Calculated properties

Within PBEsol on r2SCAN+rVV10 geometries, a shorted capacitor of wurtzite Al0.86Sc0.14N (0001) between Ir(111) electrodes (8 cation planes thick, ordered alloy with zigzag chains of the rarer cation, fcc Ir strained to fit the film, abrupt single-domain model) (remark: not checked against measurements) is found to have an out-of-plane internal field E_int in the film (positive if parallel to the polarization) of 1.7 MV/cm.
Within PBEsol on r2SCAN+rVV10 geometries, the W/o-Hf0.5Zr0.5O2/W stack in short circuit ((001)-oriented Pca2_1 film, (110)-oriented metal) (8 cation planes thick, ordered alloy, bcc W strained to fit the film, single domain, polarization counted from cubic fluorite, with Ge in place of all the outermost cations at its top interface, polarized toward the top interface) (remark: not checked against measurements; an interface reacted) is found to have an out-of-plane internal field E_int in the film (positive if parallel to the polarization) of -0.3 MV/cm.